At the BLYP level, a Mg atom occupying a Li lattice site (Mg_Li) (site 2 of 5) in Li₄TeO₅ [P1̄] (1 in 16) shows a computed widest band gap in the vicinity of the Fermi level of 2.547 eV and a computed electronic gap between occupied and empty levels of 0.000 eV.